r2SCAN + SOC predicts that conduction electrons in tungsten trioxide (WO3) (space group Im-3) (remark: The undoped crystal's own electrons and holes change the coefficient by 10 μV/K or more up to 10¹⁸ per cm³ at 900 K, and the second set's often at heavier doping and lower temperature too. Those values hang on the gap, and on giving electrons and holes the same relaxation time. r2SCAN usually makes a gap too narrow. HSE06 gives these bands a gap of 1.89 eV) has a highest power factor over relaxation time (300 K) of 22 ×10¹⁰ W/(m K² s), a highest power factor over relaxation time (600 K) of 59 ×10¹⁰ W/(m K² s) and a highest power factor over relaxation time (900 K) of 95 ×10¹⁰ W/(m K² s). r2SCAN+U predicts that RbFe(SeO3)(SeO4) (space group R-3m) has an energy above hull of 0.0 meV/atom and a density of 3.90 g/cm³.